DFT results

Compound  Symmetry  Functional  Electronic DOS in a window of about ±0.4 eV centered on the Fermi energy [states/eV per atom]
Zr2Ti4CuAgN2  #139  vdW-DF3-opt2  0.803